Simulation summary

hafnium diboride (P6/mmm), interstitial Ru (Ru_i) diffusion; r2SCAN (remark: not checked against measurements); migration barrier (within the (001) plane) 2.57 eV; upper bound on the migration barrier (in all three dimensions) 3.40 eV; energy of the true interstitial above the lowest form, where it takes a host atom's site 2.14 eV; migration barrier as a true interstitial, never resting on a host atom's site 0.43 eV
tetragonal (P42/nmc) phase of Hf0.5Zr0.5O2 doped with Ga on 6.25% of cation sites, with 1.56% of the O sites vacant for charge compensation, fully relaxed, single Hf15Zr15Ga2O63 SQS; HSE06 on r2SCAN+rVV10 geometries (remark: not checked against measurements); calculated band gap (counting any defect levels) 5.8 eV
Si–Ge oxidation reaction between HO2⁻ and the SiH(GeH3)2–GeH3 molecular cluster model of SiGe in aqueous solution, stepwise oxidative pathway, 1 M etchant, 3 added explicit waters; ωB97M-V/SMD//B3LYP-D4 (remark: this method missed its lab check; the change with temperature is unreliable; ωB97M-V's barriers for Ge and SiGe are far above those from measured etch rates); Gibbs energy barrier at 80 °C (largest rise from the reactants or any minimum reached first) 72.3 kJ/mol; log10 of the Eyring rate per bond in s⁻¹ (80 °C, 1 mol/L of etchant) 2.2
wurtzite Al0.83Sc0.17N doped with 4.17% Gd on the cation sites, no applied stress, one SQS realization with cell contents Al38Sc8Gd2N48, uniformly poled (one domain); LDA (remark: not checked against measurements); elastic constant C11 324 GPa; elastic constant C12 149 GPa; elastic constant C13 131 GPa; elastic constant C33 261 GPa; elastic constant C44 96 GPa
amorphous In-Ga-Zn-O (In:Ga:Zn = 4:1:1), O atom (bonded to 2 In and 1 Ga; to 2 In and 2 Ga without the defect; 2.37 Å from the defect) at interstitial H (charge +1; as a hydroxyl; nearest metals Ga at 2.4 Å, In at 2.7 Å, In at 2.7 Å, Ga at 2.9 Å and Ga at 3.1 Å); r2SCAN (remark: not checked against measurements; a learned potential made the glass; without the cell's charged background, about 0.2 eV higher per unit of positive charge; with the core hole its sign may differ); initial-state O 1s binding-energy shift (relative to its element's mean in the defect-free film) 0.00 eV; initial-state O 1s binding-energy shift (relative to the same atom without the defect) 0.07 eV
the aqueous equilibrium [ZrCl3(OH)(H2O)2] + Cl⁻ + H⁺ ⇌ [ZrCl4(H2O)2] + H2O; ωB97M-V/C-PCM//B3LYP-D4 with no outer waters and a literature proton hydration energy (remark: not checked against measurements, and ωB97M-V/SMD's mean absolute error on binding constants is 8.1 log units); log10 of the equilibrium constant at 25 °C -4.5
gaseous InMeCl2⁺, doublet, cation of: dichloro(methyl)indium; ωB97X-D3(BJ); zero-point energy 0.977 eV; lowest harmonic wavenumber 6 cm-1; highest harmonic wavenumber 3261 cm-1
the reaction SiHF2* → SiF2* + H* on Rh(111); RPBE//rev-vdW-DF2 (remark: not checked against measurements); reaction energy (each species adsorbed separately) -0.93 eV
gaseous In(SiCl3)(CH3)2; ωB97X-D3(BJ); dipole moment 3.36 D
InGaZnO4 (amorphous, quench rate = 3 K/ps), O atom (bonded to 3 In and 1 Ga; 2.94 Å from the defect) at an O vacancy (charge +2; the missing O was bonded to 1 In, 1 Ga and 2 Zn; nearest metals Zn at 2.1 Å, Zn at 2.3 Å, In at 2.5 Å, Zn at 3.0 Å and Ga at 3.1 Å); HSE06 on r2SCAN geometries (remark: such values missed their lab check; a learned potential made the glass; includes a lasting rearrangement of the glass); quadrupole coupling C_Q of ¹⁷O 3.48 MHz
monoclinic hafnia (P21/c), Li interstitial (Li_i), charge 0, spin 1/2, about C1 symmetry, nucleus: O with 4 Hf at 2.12 to 2.28 Å, 2.13 Å from the atom with the most spin; DD-PBE0 on HSE06 geometries (remark: this charge is never the stable one); isotropic ¹⁷O hyperfine coupling a -2.08 MHz; axial ¹⁷O hyperfine coupling b (A∥ = a + 2b) -7.07 MHz; quadrupole coupling eQVzz/h of ¹⁷O -0.60 MHz; net spin on the atom (in its Voronoi cell) 0.088 electrons
bare Cu(111), trimethylaluminium adsorbed on a full inhibitor layer of butanethiol (bound by BuSH → C4H9S* + ½ H2; 6.1 per nm²), less one molecule per cell,, 1.48 nm² cell; r2SCAN+rVV10; shortest distance from the molecule's Al to an inhibitor's S 2.54 Å; height of the precursor's Al above the undisturbed layer's top heavy atom -3.3 Å; net Bader charge of the adsorbed molecule 0.00 e
NH2/OH/NH-terminated amorphous Si2N2O (1.7, 3.4 and 3.4 groups/nm², respectively), inhibitor layer of butanethiol (bound by BuSH + NH2* → C4H9S* + NH3), surface cell area 1.18 nm²; rev-vdW-DF2//r2SCAN+rVV10 (remark: r2SCAN+rVV10 missed its lab check on layers' densities and losses; another form might fill its gaps; one patch of a glass that a learned potential made; the slab has a lower form; this layer may not form); saturation coverage (until sites run out or further molecules gain over 0.6 eV less than the first) 1.7 molecules per nm²
P at a Σ = 13 (431)[-111] symmetric tilt GB in body-centred cubic Mo, one segregated atom for every 1.01 nm² of boundary; RPBE (remark: the same calculation in r2SCAN missed its lab check); segregation energy from a substitutional site in bulk Mo (negative if bound) (most stable site) -1.38 eV
gas-phase reaction MoH2Cp2 + Si(OH)4 → MoH2(OSi(OH)3)Cp + CpH, second reactant: a molecular model of a silanol, in a model with no Si-H; surface modeled: silica; transition-state theory with Eckart tunneling on PW6B95-D3(BJ)//ωB97X-D3(BJ) (remark: not checked against measurements; part of the path wasn't followed, so the barrier may be higher); log10 of the rate constant in cm³ molecule⁻¹ s⁻¹ (100 °C, high-pressure limit) -37.3; log10 of the rate constant in cm³ molecule⁻¹ s⁻¹ (200 °C, high-pressure limit) -32.8; log10 of the rate constant in cm³ molecule⁻¹ s⁻¹ (300 °C, high-pressure limit) -29.8; log10 of the rate constant in cm³ molecule⁻¹ s⁻¹ (400 °C, high-pressure limit) -27.7
zinc sulphide (P63mc), slip by 1/3[-12-10] on the (10-10) plane, slip plane in the smaller of the interplanar spacings, 1.10 Å; HSE06 on r2SCAN geometries (remark: not checked against measurements); unstable stacking fault energy (also relaxed sideways) 1043 mJ/m²
amorphous In-Ga-Zn oxide (In:Ga:Zn = 1:3:2), Zn atom (bonded to 4 O; 2.83 Å from the defect) at an O vacancy (charge +2; the missing O was bonded to 1 In, 1 Ga and 2 Zn; nearest metals In at 2.4 Å, Zn at 2.5 Å, Zn at 2.8 Å, Ga at 3.0 Å and Ga at 3.3 Å); r2SCAN (remark: not checked against measurements; a learned potential made the glass; without the cell's charged background, about 0.2 eV higher per unit of positive charge; with the core hole its sign may differ); initial-state Zn 1s binding-energy shift (relative to its element's mean in the defect-free film) 0.64 eV; initial-state Zn 1s binding-energy shift (relative to the same atom without the defect) 0.23 eV
IrAl (Pm-3m), free-standing 0.78 nm thick (111) film, 9 atomic layers, both faces Al-terminated, 300 K, current along [1-21]; r2SCAN (remark: not checked against measurements); ballistic conductance per width (Fermi level shifted by -0.2 eV) 6.87 G₀/nm; ballistic conductance per width (Fermi level shifted by -0.1 eV) 6.58 G₀/nm; ballistic conductance per width (Fermi level shifted by +0.1 eV) 5.86 G₀/nm; ballistic conductance per width (Fermi level shifted by +0.2 eV) 5.96 G₀/nm
non-resonant production of the Cr⁺/Br⁻ ion pair by electron impact on gaseous CrBr; B2GP-PLYP-D3(BJ)//ωB97X-D3(BJ) (remark: not checked against measurements); thermochemical threshold energy at 0 K 6.85 eV
surface reaction ScBr* → Sc* + Br* on the Al/Sc-terminated Al3Sc(111) surface; harmonic transition-state theory on rev-vdW-DF2 (remark: this method missed its lab check on barriers); log10 of the forward rate constant in s⁻¹ (200 °C) 1.8; log10 of the forward rate constant in s⁻¹ (300 °C) 3.7; log10 of the forward rate constant in s⁻¹ (400 °C) 5.0; log10 of the backward rate constant in s⁻¹ (300 °C, per site at unit coverages) 11.6
(101) surface of α-cristobalite SiO2 with a single-silanol density of 4.9 nm⁻², C atom (in C3H9OSi; bonded to 3 H and O) of the adsorbed product of the step O-SiMe3* + H2O2 → O-SiMe2(OMe)* + H2O (earlier: SiMe3(NMe2) binds at O-H and loses NMe2 as HNMe2), adsorbate coverage of 0.61 per nm²; PBEsol ΔSCF on r2SCAN+rVV10 geometries (remark: not checked against measurements; the product may have lower forms); core-level C 1s binding-energy shift (relative to C bonded to 3 H and Si in gaseous SiMe3(NMe2)) 2.36 eV
surface reaction AlH(CH3)2F* + TiF3* → Ti(CH3)F3* + AlH(CH3)F* on the Al-terminated γ-TiAl(110) surface; r2SCAN+rVV10//rev-vdW-DF2 (remark: the same calculation in rev-vdW-DF2 missed its lab check; the energy of spin polarization is rev-vdW-DF2's; the barrier may be too low, as DFT didn't follow the whole path; the slab's lower magnetic state isn't used); activation barrier from the separately adsorbed reactants 0.20 eV
one indium atom on an unsupported GaS monolayer with one sulfur vacancy on the upper side; HSE06+rVV10 on r2SCAN+rVV10 geometries (remark: not checked against measurements); barrier to pass through the sheet from where it lands (from above) 2.75 eV; barrier to pass through the sheet from where it lands (from below) 2.53 eV
oxygen interstitial (O_i) in a-In-Ga-Zn-O with In:Ga:Zn = 1:2:1, peroxide site, bond lengths at q = 0: O(1)–Ga 1.89 Å, O(1)–Zn 2.09 Å, O(2)–Zn 2.03 Å, O(2)–In 2.16 Å; HISS (remark: a learned potential made the glass; not checked against measurements, and a related check on crystals missed; a single hole may be bound too weakly; one site in one model; a lower form of another sort isn't counted); effective correlation energy U -1.93 eV
gas-phase reaction CH2CCHCCH → CH2CCCCH + H; CCSD(T)//PBE0-D3(BJ); reaction enthalpy at 298 K 349.7 kJ/mol
amorphous Al2O3 with 7.2 OH per nm², reaction [C2H3O2]* + Ru(EtCp)2 → EtCp* + [C2H3O2]Ru(EtCp)* (Ru(EtCp)2 = bis(ethylcyclopentadienyl)ruthenium) at a full inhibitor layer of acetic acid (bound by AcOH + OH* → C2H3O2* + H2O; 5.4 per nm²), 1.11 nm² cell, gas at 10 Pa; transition-state theory on ωB97M-V//r2SCAN+rVV10 (remark: not checked against measurements; crowded by its periodic images; from a constrained structure, not a true saddle; one patch of a glass that a learned potential made; the reference layer relaxed to a lower form; the slab has a lower form; with estimated vibrations); Arrhenius activation energy of the reaction from the adsorbed state (250 °C) 5.24 eV; log10 of the rate constant of the reaction from the adsorbed state in s⁻¹ (250 °C) -38.6
aqueous-phase silicon–nitrogen bond scission by two HF in silicon nitride modeled as the Si(NHSiH3)2(OH)-NHSiH3 cluster, extra explicit H2O: 3, etchant: 1 mol/L, preassociated, mechanism: associative; ωB97M-V/SMD//B3LYP-D4 (remark: this method missed its lab check); electronic energy of the reactant complex relative to the separated reactants -45.1 kJ/mol; electronic energy of the first transition state relative to the separated reactants (Si-F forms and H transfer) -30.5 kJ/mol; electronic energy of the intermediate relative to the separated reactants (adduct) -82.8 kJ/mol; electronic energy of the second transition state relative to the separated reactants (Si-N breaks) -72.1 kJ/mol; electronic energy of the product complex relative to the separated reactants -136.6 kJ/mol
bixbyite In2O3 (Ia-3), Ga on In's site, on the In site with 6 O neighbours at a mean 2.18 Å, net spin 1 μB at charge +1 and 0 μB at charge 0; DD-r2SCAN (remark: the host itself traps this carrier about as well); transition level above valence band (+1/0) 0.77 eV; transition level below conduction band (+1/0) 2.75 eV
uncovered (111) face of iridium, C atom (in CH3; bonded to 3 H, and to Ir of the surface) of the adsorbed product of the step SiMe3* → SiMe2* + Me* (earlier: SiMe3(NMe2) dissociates at its bond to NMe2), adsorbate coverage of 0.98 per nm²; PBEsol ΔSCF on r2SCAN+rVV10 geometries (remark: not checked against measurements; the product may have lower forms); core-level C 1s binding-energy shift (relative to C bonded to 3 H and Si in gaseous SiMe3(NMe2), after adding the adsorbate-free surface's work function) -1.16 eV
gas-phase reaction SiH(OMe)3 → Si(OMe)3 + H; ωB97M-V//PBE0-D3(BJ); bond dissociation enthalpy at 298 K 411.6 kJ/mol; Gibbs energy of reaction at 298 K and 1 bar 378 kJ/mol; Gibbs energy of reaction at 500 K and 1 bar 355 kJ/mol; Gibbs energy of reaction at 700 K and 1 bar 331 kJ/mol
amorphous SiC:H dielectric whose H atomic fraction is 42% (represented by Si40C44H60), reaction Si-H + H2 → Si-H + H2 of one molecule with one Si-H bond, one site selected as typical, initial bond length 1.5 Å, attacked Si linked to 1 H and 3 C, leaving-group H to 1 Si; rev-vdW-DF2 on r2SCAN+rVV10 geometries (remark: not checked against measurements; the glass is a bond-switching model); energy of the molecule beside the bond before it reacts (relative to the free gas and the empty glass) 0.51 eV
reaction CH3C(C)C(CH)(CH3)O* + O* → CH3C(C)C(C)(CH3)O* + OH* on the Ru(0001) surface; harmonic transition-state theory on RPBE//rev-vdW-DF2; log10 of the forward rate constant in s⁻¹ (200 °C, per site at unit coverages) -1.5; log10 of the forward rate constant in s⁻¹ (300 °C, per site at unit coverages) 1.1; log10 of the forward rate constant in s⁻¹ (400 °C, per site at unit coverages) 2.9; log10 of the backward rate constant in s⁻¹ (300 °C, per site at unit coverages) 3.5